Calculated properties

- clean W(110) vs. amorphous SiO₂ with 4.1 OH/nm², initial uptake of (cyclopentadienyl)tris(dimethylamido)hafnium after the inhibitor trimethoxy(phenyl)silane (100 Pa; a full layer wherever it stays), 10 Pa precursor partial pressure: transition-state theory on optB88-vdW//r2SCAN+rVV10 (no better than guessing on published processes) (remark: r2SCAN+rVV10 missed its lab check on sticking probabilities; first steps on ideal surfaces, not a film's selectivity; one patch of a glass that a learned potential made; the limits are for a further step that takes 1 s or no time; the slab has a lower form; this approach missed its lab check on selectivity; uptake on W(110) is rough) lower limit of log10 of the uptake rate on W(110) over that on SiO2 (150 °C) -5.4, upper limit of log10 of the uptake rate on W(110) over that on SiO2 (150 °C) 0.0